AuBiAs [P213], (001) surface, 9.8 Å film by r²SCAN => average nearest-neighbor distance ⟨dNN⟩ 2.631 Å, slab thickness d between the centres of the outermost atoms 8.150 Å, shortest interatomic contact 2.537 Å
trigonal Bi2SmLi3 (11-20) surface [P-3m1, trigonal], 9.4 Å film by GGA-PBEsol => average nearest-neighbor distance ⟨dNN⟩ 2.835 Å, slab thickness d between the centres of the outermost atoms 7.415 Å, shortest interatomic contact 2.731 Å
tetragonal InZnZr2 (110) surface [P4/mmm, tetragonal], 8.6 Å film by r²SCAN => average nearest-neighbor distance ⟨dNN⟩ 2.914 Å, slab thickness d between the centres of the outermost atoms 6.804 Å, shortest interatomic contact 2.851 Å
Sc2RuGeSi [C2/m], (010) surface, 8.1 Å film by r²SCAN => average nearest-neighbor distance ⟨dNN⟩ 2.533 Å, slab thickness d between the centres of the outermost atoms 6.447 Å, shortest interatomic contact 2.290 Å
rhombohedral Zn3Mg2SSe4 (11-20) surface [R3m, rhombohedral], 4.0 Å film by r²SCAN => average nearest-neighbor distance ⟨dNN⟩ 2.372 Å, slab thickness d between the centres of the outermost atoms 2.663 Å, shortest interatomic contact 2.229 Å
tetragonal CdKRbO2 (110) surface [I4mm, tetragonal], 11.3 Å film by HSE => average nearest-neighbor distance ⟨dNN⟩ 2.276 Å, slab thickness d between the centres of the outermost atoms 8.806 Å, shortest interatomic contact 1.970 Å
Mg2Zn2Al, (100) film, about 13 Å thick (on the ordered crystal's own axes), with Pb for the outermost Mg by GGA-PBEsol => average nearest-neighbor distance ⟨dNN⟩ 2.625 Å, height difference Δz between the highest and lowest atoms 12.29 Å, minimum distance d_min from a substitution site to any atom in the rest of the slab 2.933 Å
YRhPdIn [F-43m], (110) surface, 4.7 Å film by r²SCAN => average nearest-neighbor distance ⟨dNN⟩ 2.689 Å, slab thickness d between the centres of the outermost atoms 2.680 Å, shortest interatomic contact 2.623 Å
LaYAgCu, (110) film, about 8 Å thick, with Au for the outermost Ag by GGA-PBEsol => average nearest-neighbor distance ⟨dNN⟩ 2.927 Å, height difference Δz between the highest and lowest atoms 5.255 Å, minimum distance d_min from a substitution site to any atom in the rest of the slab 2.886 Å
tetragonal YNbO4 [I41/a], (101) surface, 4.7 Å film by r²SCAN => average nearest-neighbor distance ⟨dNN⟩ 1.913 Å, slab thickness d between the centres of the outermost atoms 4.026 Å, shortest interatomic contact 1.829 Å
monoclinic Ni5Fe2 (100) surface [C2/m, monoclinic], 15.0 Å film by GGA-PBEsol => average nearest-neighbor distance ⟨dNN⟩ 2.420 Å, slab thickness d between the centres of the outermost atoms 14.01 Å, shortest interatomic contact 2.358 Å
filled Re3B-type V3PN (110) surface, 8.8 Å film by r²SCAN => average nearest-neighbor distance ⟨dNN⟩ 2.010 Å, slab thickness d between the centres of the outermost atoms 7.934 Å, shortest interatomic contact 1.876 Å
monoclinic Hf2S3 (010) surface [C2/m, monoclinic], 15.9 Å film by r²SCAN => average nearest-neighbor distance ⟨dNN⟩ 2.489 Å, slab thickness d between the centres of the outermost atoms 14.46 Å, shortest interatomic contact 2.423 Å
Au4Si, (110) thin film, about 8 Å thick, with Cu for the outermost Au by GGA-PBEsol => average nearest-neighbor distance ⟨dNN⟩ 2.387 Å, height difference Δz between the highest and lowest atoms 5.918 Å, minimum distance d_min from a substitution site to any atom in the rest of the slab 2.324 Å
HfO2, (100) film, about 7 Å thick, with Se for the outermost O by GGA-PBEsol => average nearest-neighbor distance ⟨dNN⟩ 2.168 Å, height difference Δz between the highest and lowest atoms 7.761 Å, minimum distance d_min from a substitution site to any atom in the rest of the slab 2.651 Å
Co3Si [Pm-3m], (111) surface, 11.9 Å film by r²SCAN => average nearest-neighbor distance ⟨dNN⟩ 2.437 Å, slab thickness d between the centres of the outermost atoms 10.05 Å, shortest interatomic contact 2.416 Å
orthorhombic CrGe2 (001) surface [Pnma, orthorhombic], 4.1 Å film by GGA-PBEsol => average nearest-neighbor distance ⟨dNN⟩ 2.433 Å, slab thickness d between the centres of the outermost atoms 2.361 Å, shortest interatomic contact 2.408 Å
orthorhombic AgAu2 (100) surface [Pnma, orthorhombic], 11.6 Å film by r²SCAN => average nearest-neighbor distance ⟨dNN⟩ 2.838 Å, slab thickness d between the centres of the outermost atoms 10.17 Å, shortest interatomic contact 2.805 Å
tetragonal Zn2Fe (110) surface [I4/mmm, tetragonal], 9.1 Å film by r²SCAN => average nearest-neighbor distance ⟨dNN⟩ 2.556 Å, slab thickness d between the centres of the outermost atoms 7.440 Å, shortest interatomic contact 2.471 Å
tetragonal SnZr2Mg (100) surface [I4/mmm, tetragonal], 6.5 Å film by r²SCAN => average nearest-neighbor distance ⟨dNN⟩ 3.059 Å, slab thickness d between the centres of the outermost atoms 4.489 Å, shortest interatomic contact 3.029 Å
CoAuAgSn2 [P3m1], (11-20) surface, 8.7 Å film by r²SCAN => average nearest-neighbor distance ⟨dNN⟩ 2.709 Å, slab thickness d between the centres of the outermost atoms 7.752 Å, shortest interatomic contact 2.630 Å
La2CuZnSi2 [P-6m2], (11-20) surface, 6.2 Å film by r²SCAN => average nearest-neighbor distance ⟨dNN⟩ 2.593 Å, slab thickness d between the centres of the outermost atoms 4.280 Å, shortest interatomic contact 2.308 Å
rhombohedral boron monoselenide [R-3m, rhombohedral], 2D slab, 4 layers by r2SCAN+D3(BJ) => average nearest-neighbor distance ⟨dNN⟩ 1.885 Å, height difference Δz between the highest and lowest atoms 24.72 Å, average interlayer distance d 7.067 Å
trigonal Zr3YC2S2 (11-20) surface [P3m1, trigonal], 8.6 Å film by r²SCAN => average nearest-neighbor distance ⟨dNN⟩ 2.341 Å, slab thickness d between the centres of the outermost atoms 7.498 Å, shortest interatomic contact 2.170 Å